First-principles data

Q: What does ωB97X-D3(BJ) give for an intermediate in the gas-phase exchange of ligands between ZrHCl₃ and BH₃ to give ZrH₂Cl₂ and BH₂Cl (singlet state, old and new bonds both present)?
A: The Zr-Cl distance (bond that the reaction breaks) is 2.53 Å, the Zr-Cl Mayer bond order (bond that the reaction breaks) is 0.56, the B-H distance (bond that the reaction breaks) is 1.24 Å, the B-H Mayer bond order (bond that the reaction breaks) is 0.76, the Zr-H distance (bond that the reaction forms) is 2.17 Å and the Zr-H Mayer bond order (bond that the reaction forms) is 0.20.

Q: What does ωB97X-D3(BJ) give for the gas-phase protonolysis TS for ZrCl₄ + (CH₃)₂NNH₂ → Zr(CH₃N(CH₃)NH)Cl₃ + HCl (singlet-state reaction)?
A: The Zr-Cl distance (breaking bond) is 3.07 Å, the Zr-Cl Mayer bond order (breaking bond) is 0.28, the H-N distance (breaking bond) is 1.67 Å, the H-N Mayer bond order (breaking bond) is 0.11, the Zr-N distance (forming bond) is 2.09 Å and the Zr-N Mayer bond order (forming bond) is 1.11.

Q: What does ωB97X-D3(BJ) give for the vapor-phase ligand metathesis of Zr(CH₃)₃Cl with Al(CH₃)₃ giving Zr(CH₃)₄ and Al(CH₃)₂Cl?
A: The Zr-Cl distance (reacting bond in the first reactant) is 2.36 Å, the Zr-Cl Mayer bond order (reacting bond in the first reactant) is 1.01, the Hirshfeld charge on the Zr in the first reactant is 0.73 e, the Al-C distance (reacting bond in the second reactant) is 1.96 Å, the Al-C Mayer bond order (reacting bond in the second reactant) is 1.05 and the Hirshfeld charge on the Al in the second reactant is 0.59 e.